Calculated properties

Task: estimate the HSE06 hybrid DFT result for Ni2Zr3S6 (P31m).
Answer: calculated minimum direct band gap 1.39 eV

Q: What does HSE06 hybrid DFT give for Pb2Se11 (P21212)?
A: The calculated minimum direct band gap is 1.76 eV and the calculated band gap including spin-orbit coupling is 1.64 eV.

Q: What does HSE06 hybrid DFT give for Ti3TaFe2NiIrAs4 (Pmm2)?
A: The calculated minimum direct band gap is 1.55 eV.

Task: estimate the HSE06 hybrid DFT result for Sr4Si4C3 (P2_1).
Answer: calculated minimum direct band gap 1.31 eV

Q: What does HSE06 hybrid DFT give for MgGa2HfN4 (R-3m)?
A: The calculated minimum direct band gap is 2.20 eV.

Task: estimate the HSE06 hybrid DFT result for AlSiCN (Pmn2_1).
Answer: calculated minimum direct band gap 4.09 eV

Q: What does r²SCANh give for LaHoTi2O5S2 (I4mm) (remark: 4f levels left out)?
A: The calculated minimum direct band gap is 1.74 eV and the calculated band gap including spin-orbit coupling is 1.66 eV.

Task: estimate the HSE06 hybrid DFT result for Mg2HgCdS4 (Pmm2).
Answer: calculated minimum direct band gap 2.53 eV

Task: estimate the HSE06 hybrid DFT result for CsPbF3 (Amm2).
Answer: calculated minimum direct band gap 4.38 eV

Task: estimate the HSE06 hybrid DFT result for NaTa3Ir3CuSn2Sb2 (R3m).
Answer: calculated minimum direct band gap 1.20 eV

Q: What does r²SCAN+U give for Pb4HfMo3O15 (P21)?
A: The calculated minimum direct band gap is 2.68 eV.

Task: estimate the HSE06 hybrid DFT result for Mg2SeS (I-42d).
Answer: calculated minimum direct band gap 3.96 eV and calculated band gap including spin-orbit coupling 3.88 eV

Q: What does HSE06 hybrid DFT give for PdAsSe (Pbcn)?
A: The calculated minimum direct band gap is 1.26 eV.

Q: What does HSE06 hybrid DFT give for Na4Cd3V3O12Cl (P-43n)?
A: The calculated minimum direct band gap is 5.00 eV.

Task: estimate the HSE06 hybrid DFT result for cubic ZrOS.
Answer: calculated minimum direct band gap 4.24 eV

Task: estimate the HSE06 hybrid DFT result for Tm2O2(O2) (C2/m) (remark: 4f levels left out).
Answer: calculated minimum direct band gap 6.10 eV